Within LAK ΔSCF on r²SCAN geometries, a Hf atom (bonded to 6 O at 2.05 to 2.23 Å and 1 N at 2.17 Å; bonded to the added N; 2.7 Å into the monoclinic HfO2(001) from the electrode's outer plane) at interstitial N (1.4 Å outside the electrode's outer plane) in a stack of monoclinic HfO2(001) between TiN(111) electrodes (remark: atoms' shifts narrowly missed their lab check; one small model of the interface; a final state screened by an electron from the metal, up to 1 eV under the poorly screened one; the oxide's binding energies are probably too high) is found to have a Hf 4f binding-energy shift from gaseous HfF₄ (Fermi-level reference for the solid, vacuum-level reference for the gas) of -8.55 eV.